DFT results

Within HSE06 hybrid DFT, Ca<sub>3</sub>SeO<sub>6</sub> [R-3] is found to have an electron effective mass m* of 0.60 mₑ.
NbGeO<sub>4</sub> [Cmmm] (under biaxial strain of +2% in the (001) plane, other dimensions fixed) was studied in r2SCAN meta-GGA, where its theoretical electronic band gap equals 0.00 eV.
Within GGA-PBEsol, VMnIrCo intermetallic [Pmmm] is found to have an enthalpy of formation of -0.31 eV/atom.
Within WC, Na2LiPSe4 [I-4] is found to have an electron effective mass m* of 0.83 mₑ.
the chromium vanadium zinc nitride CrV<sub>2</sub>ZnN [P4/mmm] (lattice parameters set to CrFe<sub>2</sub>ZnN values) was studied in r2SCAN meta-GGA (remark: doubtful), where its θ<sub>D</sub> from the mean sound velocity equals 541.2 K.
Ge4SSe3 [Pm] (+2% uniaxial strain along [010], other dimensions held) was studied in mBJ, where its directionally averaged hole effective mass (harmonic mean) equals 1.329 mₑ.
Within r2SCAN meta-GGA, Mn<sub>5</sub>Co<sub>3</sub>Ni<sub>6</sub> intermetallic [Cm] is found to have a net spin moment of 1.71 μB per atom.
Within GGA-PBEsol, the tungsten arsenide WAs [Cmcm] (biaxial ε<sub>∥</sub> = +3%, (001) plane) is found to have a cell volume per atom of 15.8 Å³ per atom.
Within vdW-DF2, I [I4/mmm] is found to have a density of states N(E) averaged over approximately E<sub>F</sub> ± 0.2 eV of 0.639 states/eV per atom.
Within GGA-PBEsol, ordered Cd<sub>0.625</sub>Hg<sub>0.375</sub>S [P3m1] is found to have an enthalpy of formation of -0.45 eV/atom.
Within HSE06 hybrid DFT, the tantalum tungsten arsenide TaWAs<sub>2</sub> [Imm2] is found to have a theoretical electronic band gap of 0.00 eV.
Within GAM, CrNi<sub>8</sub> intermetallic [I4/mmm] is found to have an enthalpy of formation of 0.04 eV/atom.
Within GGA-PBEsol, LuNi<sub>5</sub> intermetallic [P6/mmm] (+3% uniaxial strain parallel to [0001]) is found to have a net spin moment of 0.23 μB per atom.
Within GGA-PBEsol, Na2TeF6 [P-31m] (P-31m order with 33% unlike pairs) is found to have a theoretical electronic band gap of 2.10 eV.
the lithium strontium selenide Li<sub>2</sub>SrSe<sub>2</sub> [P-3m1] was studied in r2SCAN meta-GGA, where its compression modulus equals 39 GPa.
Na<sub>5</sub>AgAs<sub>2</sub>S<sub>8</sub> [Pm] (uniaxial [010] strain of +1.5%, laterally clamped) was studied in r2SCAN meta-GGA, where its mean NN distance equals 2.367 Å, its shortest Na–X distance (X in the first shell) equals 2.694 Å and its longest Na–neighbour distance in the first coordination sphere equals 2.816 Å.